{"formula": "Cd2HgF6", "sg": "C2/c", "xc": "HSE06", "remark": "doubtful: it includes the strain energy of another functional's geometry", "energy relative to the Immm order [meV/atom]": -0.056}
{"formula": "Ga2In2Sr", "sg": "No. 44", "case": "ε_biax = -0.8% in the (010) plane", "xc": "PBE", "volume [Å³ per atom]": 25.9}
{"formula": "CN2NbTaV", "sg": "No. 38", "case": "ε_biax = +1.5% in the (010) plane", "xc": "PET-OMat-S (machine-learned potential)", "energy relative to the unstrained cell [meV/atom]": 8.144, "mean in-plane stress, positive in tension [GPa]": 7.742}
{"formula": "ordered W0.75Mo0.25Si2", "sg": "No. 12", "case": "-0.75% axial strain in the [100] direction", "xc": "PBEsol", "lattice constant a [Å]": 12.29, "lattice constant b [Å]": 3.207, "lattice constant c [Å]": 8.454, "density [g/cm³]": 9.079, "mean distance to the nearest neighbour [Å]": 2.588, "shortest distance from W to its first shell of neighbours [Å]": 2.597}
{"formula": "C", "sg": "R-3", "xc": "r2SCAN", "density [g/cm³]": 3.538, "mean distance to the nearest neighbour [Å]": 1.490, "lattice constant a [Å]": 6.353, "lattice constant c [Å]": 3.871, "shortest distance from C to another atom [Å]": 1.475, "expt.": "C (fcc): density = 3.515 g/cm³"}
{"formula": "S3Se2SnZn4", "sg": "No. 160", "xc": "LAK", "mean electron effective mass [electron masses]": 0.87}
{"formula": "ordered NbAs0.75P0.25", "sg": "No. 5", "xc": "r2SCAN", "formation energy [eV per atom]": -0.87}
{"formula": "GeO10Zr4", "sg": "No. 139", "case": "at 16 GPa", "xc": "PBEsol", "volume [Å³ per atom]": 10.0}
{"formula": "NbS8Sn2W", "sg": "No. 8", "case": "+1% axial strain in the [100] direction", "xc": "PBE+D3(BJ)", "lattice constant a [Å]": 12.37, "lattice constant b [Å]": 6.828, "lattice constant c [Å]": 6.238, "density [g/cm³]": 5.186, "mean distance to the nearest neighbour [Å]": 2.444, "shortest distance from W to its first shell of neighbours [Å]": 2.360}
{"formula": "Ag4CoPdSn2", "sg": "No. 6", "xc": "PBEsol", "density [g/cm³]": 10.41, "mean distance to the nearest neighbour [Å]": 2.777, "lattice constant a [Å]": 4.809, "lattice constant b [Å]": 4.608, "lattice constant c [Å]": 6.005, "β of the conventional cell [°]": 90.35}
{"formula": "SrCaHf2O6", "sg": "P4/mmm", "case": "at 12 GPa", "xc": "PBE", "change in volume [%]": -6.143}
{"formula": "cubic Br3GeRb", "sg": "No. 221", "xc": "PBEsol", "remark": "doubtful: the gap is so narrow that the bands may be inverted", "hole mass (harmonic mean over directions) [m_e]": 0.022}
{"formula": "InZn", "sg": "No. 12", "xc": "PBEsol", "bulk modulus [GPa]": 55}
{"formula": "Ge2MgO6Zn", "sg": "No. 146", "case": "using the MgZnSn2O6 cell parameters", "xc": "HSE06", "computed band gap [eV]": 3.62}
{"formula": "AsGaInN", "sg": "No. 160", "case": "-1.5% axial strain in the [11-20] direction", "xc": "PBEsol", "lattice constant c [Å]": 19.89, "density [g/cm³]": 6.116, "mean distance to the nearest neighbour [Å]": 2.229, "shortest distance from In to its first shell of neighbours [Å]": 2.172, "longest distance from In to its first shell of neighbours [Å]": 2.172, "mean transverse strain [%]": 0.424}
{"formula": "GaB12C2", "sg": "R-3m", "case": "-2.4% uniaxial strain along [0001]", "xc": "PBEsol", "remark": "doubtful: the average over energy may be far from the value at the Fermi level itself, and can even change the other way", "density of states within about 0.4 eV of the Fermi level [states/eV per atom]": 0.124}
{"formula": "MoAsBr", "sg": "R3m", "xc": "PET-MAD-S 1.6+D3(BJ) (machine-learned potential)", "shear modulus (Hill average) [GPa]": 26.13, "Young's modulus (Hill average) [GPa]": 68.14, "elastic constant C11 [GPa]": 167.0, "elastic constant C12 [GPa]": 50.69, "elastic constant C13 [GPa]": 21.71, "elastic constant C33 [GPa]": 64.83}
{"formula": "BiGe2Sb3Te8", "sg": "No. 6", "case": "ε_biax = -0.8% in the (001) plane", "xc": "rev-vdW-DF2", "volume [Å³ per atom]": 31.3}
{"formula": "AuIn4Pt", "sg": "No. 166", "xc": "SevenNet-l3i5 (machine-learned potential)", "volume [Å³ per atom]": 23.8}
{"formula": "Cd2PbS2Se", "sg": "No. 156", "xc": "MACE-MPA-0 (machine-learned potential)", "formation energy [eV per atom]": -0.52}
{"formula": "ordered W0.5Mo0.5O3", "sg": "No. 25", "xc": "AM05", "remark": "doubtful: it includes the strain energy of another functional's geometry", "formation energy [eV per atom]": -1.98}
{"formula": "Cs5NaSe3", "sg": "No. 189", "case": "using the Rb5NaSe3 cell parameters", "xc": "PBE", "computed smallest direct gap [eV]": 1.380}
{"formula": "RuSiTa", "sg": "No. 46", "case": "ε_biax = +1% in the (001) plane", "xc": "r2SCAN", "longest distance from Ta to its first shell of neighbours [Å]": 2.902, "strain normal to the (001) plane [%]": -0.932}
{"formula": "F11Hf2MnTl", "sg": "No. 12", "xc": "PBE+U", "formation energy [eV per atom]": -3.66}
{"formula": "FeNNa", "sg": "No. 186", "case": "ε_biax = -1% in the (10-10) plane", "xc": "PBE", "remark": "without LO-TO splitting", "highest zone-center phonon frequency [cm⁻¹]": 677}
{"formula": "CdHgMgTe3", "sg": "No. 156", "xc": "PET-OMAD-S (machine-learned potential)", "volume [Å³ per atom]": 34.1}
{"formula": "wurtzite AlSb", "case": "ε_biax = -2.4% in the (0001) plane", "xc": "HSE06@PBE", "computed smallest direct gap [eV]": 1.888, "expt.": "unstrained AlSb (zincblende, F-43m): smallest direct gap = 2.32 eV (77 K, optical)"}
{"formula": "S2V", "case": "nanosheet", "xc": "HSE06", "computed band gap [eV]": 0.00}
{"formula": "CHgOSn", "sg": "No. 160", "case": "sheared by +5.4% between the [1-100] and [0001] axes", "xc": "r2SCAN", "energy relative to the unstrained cell [meV/atom]": 5.433, "shear stress [GPa]": 1.756}
{"formula": "Ba3Sc2S6", "sg": "I4/mmm", "xc": "PBE", "elastic constant C13 [GPa]": 24.41, "elastic constant C33 [GPa]": 81.96, "elastic constant C44 [GPa]": 17.78}
{"formula": "CaCu5-type Co5Gd", "xc": "LDA", "density of states within about 0.2 eV of the Fermi level [states/eV per atom]": 1.631, "spin polarisation near the Fermi level [%]": -78.68, "largest spin moment on one atom [μB]": 6.797}
{"formula": "PtAgCu2", "sg": "R-3m", "case": "+0.8% uniaxial strain along [0001]", "xc": "PET-OMAD-S (machine-learned potential)", "energy relative to the unstrained cell [meV/atom]": 0.496, "uniaxial stress, positive in tension [GPa]": 1.471}